formula, symmetry, case, method, remark, result
In2SbI, "P6_3mc, #186", "+2% biaxial strain in the (0001) plane, other dimensions held", PBE+D3(BJ), -, ΔE vs. the undeformed cell 4.875 meV atom⁻¹; ⟨σ∥⟩ (tension positive) 0.938 GPa
Si2C3, I-4m2, +1.8% shear strain between [110] and [001], MEAM (force field), -, ΔE vs. the undeformed cell 0.158 meV atom⁻¹; shearing stress (τ) 2.841 GPa
CdFeCs2C6N6, "Fm-3m, #225", +1.2% biaxial strain in the (001) plane, SevenNet-0 (machine-learned potential), -, ΔE vs. the undeformed cell 1.041 meV atom⁻¹; ⟨σ∥⟩ (tension positive) 0.698 GPa
GaTe, -, "sheet, +3% uniaxial strain in its plane, at right angles to a shortest lattice vector", SevenNet-l3i5 (machine-learned potential), -, ΔE vs. the undeformed cell 4.169 meV atom⁻¹; uniaxial stress (tension positive) 1.214 N/m
InGaAlAs3, Imm2, "-1.5% uniaxial strain along [010], other dimensions held", PET-OMat-S (machine-learned potential), -, "ΔE vs. the undeformed cell 1.997 meV atom⁻¹; uniaxial stress (+ tensile, − compressive) -1.668 GPa"
molybdenum palladium germanide MoPdGe, "P-62m, #189", +3% biaxial strain in the (10-10) plane, PET-OMat-S (machine-learned potential), -, ΔE vs. the undeformed cell 19.51 meV atom⁻¹; ⟨σ∥⟩ (tension positive) 6.403 GPa
silver zinc lead sulfide Ag2ZnPbS4, "I-42m, #121", -1.2% biaxial strain in the (100) plane, DFT-PBE, -, ΔE vs. the undeformed cell 1.041 meV atom⁻¹; ⟨σ∥⟩ (tension positive) -0.552 GPa
ordered Hf0.5Zr0.5Se2, "C2/m, #12", +4.5% shear strain between [010] and [001], PBE+D3(BJ), -, ΔE vs. the undeformed cell 7.121 meV atom⁻¹; shearing stress (τ) 2.076 GPa
titanium vanadium carbide Ti2VC3, "Immm, #71", -0.5% biaxial strain in the (100) plane, GFN1-xTB (tight binding), -, ΔE vs. the undeformed cell 0.719 meV atom⁻¹; ⟨σ∥⟩ (tension positive) -2.355 GPa
WMoO6, P4mm, +0.8% uniaxial strain along [100], HSEsol, doubtful: it includes the strain energy of another functional's geometry, ΔE vs. the undeformed cell 2.728 meV atom⁻¹
NbCoCu intermetallic, "Imma, #74", +1.2% uniaxial strain along [001], SevenNet-0 (machine-learned potential), -, "ΔE vs. the undeformed cell 0.697 meV atom⁻¹; uniaxial stress (+ tensile, − compressive) 1.379 GPa"
hafnium tin sulfide HfSnS4, -, "2D sheet, +3% uniaxial strain along a shortest lattice vector", PET-MAD-S 1.6 (machine-learned potential), -, ΔE vs. the undeformed cell 7.503 meV atom⁻¹; uniaxial stress (tension positive) 2.027 N/m